DFT results

Task: estimate the r2SCAN result for PtCu₈ (P3̄m1).
Answer: energy of formation -0.08 eV/atom

Q: What does r2SCAN give for Zr₈Sn₁₅TcO₄₇F (P1)?
A: The energy of formation is -2.38 eV/atom.

Task: estimate the r2SCAN result for Ca₆Hf₁₃N₁₉ (R3̄).
Answer: energy of formation -1.80 eV/atom

Q: What does r2SCAN give for V₃Mo₂Re₄N₈ (P31m)?
A: The energy of formation is -0.64 eV/atom.

Q: What does r2SCAN+rVV10 give for V₂Mo₂O₁₁ (P1) (no spin)?
A: The energy of formation is -2.21 eV/atom.

Task: estimate the r2SCAN result for Ni₃Pd (P4/nmm).
Answer: energy of formation 0.04 eV/atom

Q: What does HSE06 give for LaBiAl2O6 (Imm2)?
A: The energy of formation is -2.75 eV/atom.

Q: What does r2SCAN+U+rVV10 give for orthorhombic CuGeO3 (Pmma)?
A: The energy of formation is -1.45 eV/atom.